According to rev-vdW-DF2, the reaction Ir(MeCp)(cod)* → Ir(MeCp)* + cod* on Ir(111) precovered with 5.6 CO per nm² (1.61 nm² cell, cod: 1,5-cyclooctadiene) (remark: a lower path, on which other bonds change too, may exist; DFT didn't follow the whole path) has an Ir-C bond length in the transition state (breaking bond) of 2.10 Å, a magnitude of the TS imaginary frequency with the slab atoms held fixed of 122 1/cm, a total net Bader charge of the adsorbed species in the TS geometry of 0.52 e and a ΔE_ZPE‡ for the forward reaction of -0.17 eV.